Compound, System, Functional, Remark, Bader charge of O (ground state) [e], "Bader charge of O (with the core hole, counting its charge) [e]"
OH-terminated amorphous InGaZnO4 (6.9 OH nm⁻²), "surface O atom (bonded to H and Ga, and to In of the adsorbate; 0.8 Å above the adsorbate-free surface's top heavy atom) beside intact adsorbed InCp, coverage 0.86 per nm²", r2SCAN on r2SCAN+rVV10 geometries, "one small patch, and a learned potential made the glass; the surface is metastable, as it has a lower form; partly dissociated, with a bond stretched by over 18%", -1.31, -0.82